At the r2SCAN level, an In atom (with a share of the trapped electrons; neighbours O at 2.03, 2.13, 2.44 and 2.56 Å; nearest metal In at 2.98 Å; 3.06 Å from the defect) at interstitial H (charge -1; as a hydroxyl; nearest metals Zn at 2.4 Å, Zn at 2.4 Å, Zn at 2.4 Å, Zn at 2.9 Å and Zn at 3.0 Å) in amorphous InGaZnO4 (a-InGaZnO4) (remark: such values missed their lab check, which had only other elements; a learned potential made the glass; metals trap two of the electrons, and in HSE06 such forms are almost never as stable as charge +1; includes a lasting rearrangement of the glass; the sign means little, as η is near 1) shows a ¹¹⁵In C_Q of -409 MHz and an EFG asymmetry parameter η of 0.95. According to transition-state theory on optB88-vdW//r2SCAN+rVV10, the reaction Ru(C6H6)(chd) → C12H13Ru* + H* (by C-H scission; Ru(C6H6)(chd) = (benzene)(1,3-cyclohexadiene)ruthenium) at a full inhibitor layer of acetylacetone (enol) (bound by Hacac → C5H7O2* + ½ H2; 2.5 per nm²), less one molecule per cell, on clean Ru(0001) (1.57 nm² cell, gas at 10 Pa) (remark: not checked against measurements; a spectator ligand has slipped on or left its metal; assumes that the H is carried off; its electronic state is in doubt; with estimated vibrations) has a log10(net TOF / s⁻¹) at 150 °C, without competing reactions of 0.6, a log10(net TOF / s⁻¹) at 250 °C, without competing reactions of 0.2 and a log10(net TOF / s⁻¹) at 350 °C, without competing reactions of 0.0. According to DLPNO-CCSD(T)/CBS//B3LYP-D4 plus ωB97M-V/SMD solvation, the aqueous reaction Si(NH2)2(OH)-OSiH3 + H3O⁺ (acid hydrolysis of the Si-O bond, silicon oxynitride cluster model) (3 further explicit waters, etchant at 1 mol/L, associative path) (remark: this method missed its lab check; in ωB97M-V/SMD it lies below a neighboring minimum, so is no barrier from that side) has a relative free energy of the second transition structure (H transfer) at 25 °C, with the sum of the isolated reactants set to zero of -3.8 kJ mol⁻¹. At the RPBE level, a Zr(i) center in Zr2Si (dizirconium silicide) (space group I4/mcm, no. 140) (remark: the same calculation in r2SCAN missed its lab check on diffusion in compounds; a lower path may exist) shows an Em in the basal plane of 0.25 eV and an activation enthalpy of diffusion perpendicular to c, ΔHf + ΔHm, at stoichiometry and 300 °C of 6.28 eV.